Calculated properties

Crystal, Case, Functional, Remark, Result
a-Si3N4 with 4.3 NH2/nm² and 4.3 NH/nm², "C atom (in C9H10O2Ru; bonded to O and Ru) of reacted RuCpEt(CO)2 (inserted into a surface Si-N bond), 0.86 nm⁻² coverage", r²SCAN on r²SCAN+rVV10 geometries, "one small patch, and a learned potential made the glass; the surface is metastable, as it has a lower form; other products may be lower", "Q_Bader of C (ground state) 0.90 e; Q_Bader of C (final state, incl. core-hole charge) 0.29 e; Bader electrons gained by the adsorbate upon core-hole creation (overestimates the charge transfer) 0.17"
amorphous InGaZnO4 with 6.9 OH groups/nm², "C atom (in C2H6Al; bonded to 3 H and Al; one of 2 alike) of reacted AlMe3 (split into C2H6Al (on O) and CH3 (on Ga)), 0.86 nm⁻² coverage", r²SCAN on r²SCAN+rVV10 geometries, "one small patch, and a learned potential made the glass; the surface is metastable, as it has a lower form; other products may be lower", "Q_Bader of C (ground state) -0.64 e; Q_Bader of C (final state, incl. core-hole charge) -1.35 e; Bader electrons gained by the adsorbate upon core-hole creation (overestimates the charge transfer) 0.13; difference between the highest and lowest initial-state C 1s shifts of like atoms 0.23 eV"
pristine p(2×2)-reconstructed Si(100) with buckled dimers, "C atom (bonded to 2 C and O) of intact adsorbed hexafluoroacetylacetone (enol), 0.85 nm⁻² coverage", r²SCAN on r²SCAN+rVV10 geometries, -, Q_Bader of C (ground state) 0.71 e
amorphous SiO2 bearing 4.1 silicon-bound CH3 groups per square nanometer, "surface C atom (bonded to 3 H, and to C of the adsorbate; 0.2 Å above the adsorbate-free surface's top heavy atom) beside reacted 2,2,6,6-tetramethyl-3,5-heptanedione (enol) (turned into C12H23O2 (with CH3 from the slab, on Si)), 0.34 nm⁻² coverage", r²SCAN on r²SCAN+rVV10 geometries, "one small patch, and a learned potential made the glass; other products may be lower", "Q_Bader of C (ground state) 0.00 e; Q_Bader of C (final state, incl. core-hole charge) -1.08 e"
0.25 ML O(hcp)/Ru(0001)-(2×2), "C atom (bonded to H and 2 C, and to Ru of the surface) of intact adsorbed Pt(MeCp)Me3, 0.99 nm⁻² coverage", r²SCAN on r²SCAN+rVV10 geometries, "partly dissociated, with a bond stretched by over 18%", "Q_Bader of C (ground state) -0.20 e; Q_Bader of C (final state, incl. core-hole charge) -1.16 e; Bader electrons gained by the adsorbate upon core-hole creation (overestimates the charge transfer) 0.74"
surface-hydroxylated m-ZrO2(-111) (4.5 OH_br/nm²), "C atom (in C6H18N3Zr; bonded to 3 H and N; one of 6 alike) of the adsorbed product of the step O-H* + Zr(NMe2)4 → O-Zr(NMe2)3* + HNMe2, 0.75 nm⁻² coverage", r²SCAN on r²SCAN+rVV10 geometries, the product may have lower forms, "Q_Bader of C (ground state) 0.34 e; Q_Bader of C (final state, incl. core-hole charge) -0.77 e; Bader electrons gained by the adsorbate upon core-hole creation (overestimates the charge transfer) 0.16; difference between the highest and lowest initial-state C 1s shifts of like atoms 0.33 eV"
Ir(111) surface with a 1/4 ML (2×2) oxygen overlayer in fcc hollow sites, "C atom (in CHO; bonded to H and O, and to O of the surface) of reacted HCHO (split into CHO (on Ir and O) and H (on Ir)), 0.98 nm⁻² coverage", r²SCAN on r²SCAN+rVV10 geometries, other products may be lower, "Q_Bader of C (ground state) 1.62 e; Q_Bader of C (final state, incl. core-hole charge) 0.40 e; Bader electrons gained by the adsorbate upon core-hole creation (overestimates the charge transfer) 1.32"
4H-SiC, "oxygen–phosphorus defect pair (O_C–P_Si), 4H polytype, +1 charge state, Si site with 4 C neighbors at 1.88–1.89 Å and C site with 4 Si neighbors at 1.88–1.90 Å", DFT (r2SCAN), -, ⟨q_Bader⟩ over 2 C atoms at 3.7 Å from the defect centre -2.73 e; ⟨q_Bader⟩ over 2 Si atoms at 4.2 Å from the defect centre 2.75 e
"gaseous 1,1-dimethylhydrazine (Me2NNH2)", "C atom (bonded to 3 H and N; one of 2 alike), isolated molecule", r²SCAN on r²SCAN+rVV10 geometries, -, "Q_Bader of C (ground state) 0.38 e; Q_Bader of C (final state, incl. core-hole charge) -0.76 e; difference between the highest and lowest initial-state C 1s shifts of like atoms 0.19 eV"
gaseous chlorodimethylaluminium (AlMe2Cl), "C atom (bonded to 3 H and Al; one of 2 alike), free molecule", r²SCAN on r²SCAN+rVV10 geometries, -, "Q_Bader of C (ground state) -0.74 e; Q_Bader of C (final state, incl. core-hole charge) -1.41 e"
Co(0001) (clean surface), "C atom (in C4H9S; bonded to 2 H, C and S) of reacted BuSH (split into C4H9S (on Co) and H (on Co)), 1.19 nm⁻² coverage", r²SCAN on r²SCAN+rVV10 geometries, other products may be lower, "Q_Bader of C (ground state) -0.06 e; Q_Bader of C (final state, incl. core-hole charge) -1.04 e; Bader electrons gained by the adsorbate upon core-hole creation (overestimates the charge transfer) 0.67"
bare Mo(110), "C atom (in CH3Al; bonded to 3 H and Al) of the adsorbed product of the step AlMe2* → AlMe* + Me* (earlier: AlMe3 monomer dissociates at its bond to Me), coverage 0.89 per nm²", r²SCAN on r²SCAN+rVV10 geometries, "the product may have lower forms; a charge-transfer final state, so the main line may lie higher", "Q_Bader of C (final state, incl. core-hole charge) -1.36 e; Bader electrons gained by the adsorbate upon core-hole creation (overestimates the charge transfer) 0.95"
bare C54-TiSi2(001), "C atom (bonded to 2 C and O, and to Si of the surface) of intact adsorbed acetylacetone (enol), coverage 0.64 per nm²", r²SCAN on r²SCAN+rVV10 geometries, "the thin slab distorts; the surface is metastable, as it has a lower form", "Q_Bader of C (ground state) -0.16 e; Q_Bader of C (final state, incl. core-hole charge) -0.82 e; Bader electrons gained by the adsorbate upon core-hole creation (overestimates the charge transfer) 0.53"
bare (100) face of TiN, "C atom (in C2F3O2; bonded to 2 O and C) of reacted CF3COOH (split into C2F3O2 (on Ti) and H (on N)), 0.86 nm⁻² coverage", r²SCAN on r²SCAN+rVV10 geometries, other products may be lower, "Q_Bader of C (ground state) 1.76 e; Q_Bader of C (final state, incl. core-hole charge) 0.44 e; Bader electrons gained by the adsorbate upon core-hole creation (overestimates the charge transfer) 1.06"
Cu(111) (clean surface), "C atom (bonded to 2 H, C and S) of intact adsorbed EtSH, 1.14 nm⁻² coverage", r²SCAN on r²SCAN+rVV10 geometries, -, "Q_Bader of C (ground state) -0.09 e; Q_Bader of C (final state, incl. core-hole charge) -1.08 e; Bader electrons gained by the adsorbate upon core-hole creation (overestimates the charge transfer) 0.59"
"Al2O3(0001) (α phase, clean surface)", "C atom (in CH3Al; bonded to 3 H and Al) of reacted AlHMe2 (split into CH3Al (on O), H (on Al) and CH3 (on Al)), 0.73 nm⁻² coverage", r²SCAN on r²SCAN+rVV10 geometries, other products may be lower, "Q_Bader of C (ground state) -0.77 e; Q_Bader of C (final state, incl. core-hole charge) -1.39 e; Bader electrons gained by the adsorbate upon core-hole creation (overestimates the charge transfer) 0.12"
bare (110) face of RuAl, "C atom (bonded to 3 H and Si; one of 3 alike) of intact adsorbed SiMe3(OMe), 1.00 nm⁻² coverage", r²SCAN on r²SCAN+rVV10 geometries, "at best metastable, as a reacted form is lower", Q_Bader of C (ground state) -0.74 e; difference between the highest and lowest initial-state C 1s shifts of like atoms 0.34 eV
gaseous aniline, "C atom (bonded to H and 2 C; C-C 1.39 Å; the higher in binding energy of 2 such; one of 2 alike), free molecule", r²SCAN on r²SCAN+rVV10 geometries, -, "Q_Bader of C (ground state) 0.06 e; Q_Bader of C (final state, incl. core-hole charge) -1.23 e"
"CoSi2(111) without adsorbates, its outer trilayer consisting of one Co plane between two Si planes", "C atom (bonded to 3 H and Si; one of 3 alike) of intact adsorbed SiMe3(OH), 0.91 nm⁻² coverage", r²SCAN on r²SCAN+rVV10 geometries, the hole is probably overscreened in this small cell, "Q_Bader of C (final state, incl. core-hole charge) -1.47 e; Bader electrons gained by the adsorbate upon core-hole creation (overestimates the charge transfer) 0.26"
bare (110) face of NiAl, "C atom (bonded to 3 H and N; C-N 1.45 Å; one of 2 alike) of intact adsorbed Ti(NMe2)4, 1.08 nm⁻² coverage", r²SCAN on r²SCAN+rVV10 geometries, -, Q_Bader of C (ground state) 0.41 e
hydroxylated m-HfO2(-111) with terminal and bridging OH coverages of 2.3 and 2.3 nm⁻², "C atom (in C12H27HfO3; bonded to O and 3 C; one of 3 alike) of the adsorbed product of the step O-H* + Hf(OtBu)4 → O-Hf(OtBu)3* + tBuOH, 0.76 nm⁻² coverage", r²SCAN on r²SCAN+rVV10 geometries, the product may have lower forms, "Q_Bader of C (ground state) 0.52 e; Q_Bader of C (final state, incl. core-hole charge) -0.57 e; Bader electrons gained by the adsorbate upon core-hole creation (overestimates the charge transfer) 0.15; difference between the highest and lowest initial-state C 1s shifts of like atoms 0.19 eV"
"uncovered, distorted (100) face of TaN in its cubic phase", "C atom (bonded to 3 H and C) of intact adsorbed EtOH, 0.65 nm⁻² coverage", r²SCAN on r²SCAN+rVV10 geometries, "the thin slab distorts; the surface is metastable, as it has a lower form", Q_Bader of C (ground state) 0.01 e
bare MgO(100), "C atom (bonded to H and 2 C) of intact adsorbed acetylacetone (enol), coverage 0.71 per nm²", r²SCAN on r²SCAN+rVV10 geometries, "at best metastable, as a reacted form is lower", Q_Bader of C (ground state) -0.10 e
bare Rh(111), "C atom (bonded to 3 H and Al, and to Rh of the surface; one of 2 alike) of intact adsorbed AlHMe2, coverage 1.01 per nm²", r²SCAN on r²SCAN+rVV10 geometries, "at best metastable, as a reacted form is lower", "Q_Bader of C (ground state) -0.40 e; Q_Bader of C (final state, incl. core-hole charge) -1.23 e; Bader electrons gained by the adsorbate upon core-hole creation (overestimates the charge transfer) 0.67"